Simulation summary

hexagonal AuScO₂(202̄1) surface (space group #194)
functional: r2SCAN+U+rVV10
remark: may be polar
γ_surf: 1.29 J/m^2

Th3Sn2N2 (space group C2/m), (100) surface
functional: r2SCAN+rVV10
γ_surf: 1.35 J/m^2

hexagonal YNb₄S₈(0001) surface (space group #194)
functional: r2SCAN
γ_surf: 0.81 J/m^2

tetragonal Ti₅GeSi₂(112) surface (space group #140)
functional: r2SCAN
γ_surf: 2.06 J/m^2

Ag2SiSeS2 (space group Imm2), (011) surface
functional: r2SCAN+rVV10
remark: perhaps lowered by a distortion
γ_surf: 0.49 J/m^2

zinc-blende InAs(110) surface (space group #216)
functional: r2SCAN+rVV10
γ_surf: 0.69 J/m^2
experimental value: surface energy = 0.43 J/m² (single crystal, (110) face, indentation)

VO (space group Pmmn), (121) surface
functional: r2SCAN
γ_surf: 1.94 J/m^2

antiperovskite Ca₃PbO(110) surface (space group #221)
functional: r2SCAN
remark: may be polar
γ_surf: 1.33 J/m^2